r2SCAN predicts that Cu_Rh in hexagonal Nb2Mn3Rh (P63/mmc) (1-in-6 replacement) has a lattice parameter a of 4.743 Å, a c lattice constant of 8.266 Å, an average nearest-neighbor distance at the 12-coordinate dopant site of 2.638 Å and a volume change per atom of -0.590 %.
r2SCAN gives hexagonal Ca2Pd6As3 (P-62m) a lattice parameter a of 7.350 Å, a c lattice constant of 4.354 Å, a mass density of 7.691 g cm⁻³, a mean NN distance of 2.558 Å and a separation of the closest pair of atoms of 2.460 Å.
PBEsol predicts that Si substituting for Mn in PtMn (P4/mmm) (1 in 16) (remark: not the ground state) has a lattice parameter a of 2.860 Å, a c lattice constant of 3.506 Å, an average nearest-neighbor distance at the 12-coordinate dopant site of 2.709 Å and a volume change per atom of -0.488 %.
r2SCAN predicts that orthorhombic Zr6NO2 (Pnnm) has a lattice parameter a of 5.187 Å, a unit cell dimension b of 5.666 Å, a c lattice constant of 9.805 Å, a mass density of 6.838 g cm⁻³, a mean NN distance of 2.277 Å and a separation of the closest pair of atoms of 2.267 Å.